Simulation summary

compound	space group	case	method	remark	result	experiment
MnFeNi	P3m1	-	PBEsol	-	elastic stiffness constant C13 130.4 GPa; elastic stiffness constant C33 547.8 GPa; elastic stiffness constant C44 115.6 GPa; Hill-averaged Poisson ratio 0.282; longitudinal wave velocity of the polycrystalline aggregate 7.137 km s⁻¹; transverse wave speed c_T in a polycrystalline solid 3.932 km s⁻¹	-
Ni4GeSi3	#6	-	PBE	-	formation enthalpy -0.4 eV atom⁻¹	-
Ni2Cu3	C2/m	(001) surface, 12.1 Å film	PBE	-	E_vac − E_F 4.5 eV	-
SnSiO4	C2	-	SevenNet-l3i5 (machine-learned potential)	-	volume 20 Å³/atom	-
YSc2In2N5	I4mm	-	MACE-MPA-0 (machine-learned potential)	-	elastic stiffness constant C44 109.3 GPa; Hill-averaged Poisson ratio 0.233	-
NaHS(001) surface	#11	11.6 Å thick	LDA	-	calculated bandgap 3.2 eV	-
alpha-CaF2	-	neutral F vacancy, fluorine-rich, 48 atoms/cell	PBEsol	-	formation enthalpy 6.6 eV	-
Ni2GaAl(110) surface	#225	8.1 Å thick	WC	doubtful: it includes the strain energy of another functional's geometry	surface formation energy 1.6 J/m²	-
TaW3S8	#25	substitutional In impurity at the W site (site 3 of 3), 1 of 6 replaced	r2SCAN+D3(BJ)	-	ΔE_sub 4.9 eV	-
Os4Cd3Si3(100) surface	#12	21.0 Å thick	r2SCAN	-	surface formation energy 1.3 J/m²	-
wurtzite InP(11-20) surface	#186	8.4 Å thick	HSE06@PBE	-	CBM depth below vacuum 3.7 eV	InP (F-43m): electron affinity = 4.38 eV (p-type)
Al4AsP3	#215	neutral native As interstitial, 32-atom supercell, referenced to the pure elements	r2SCAN	doubtful: it includes the strain energy of another functional's geometry	formation enthalpy 4.1 eV	-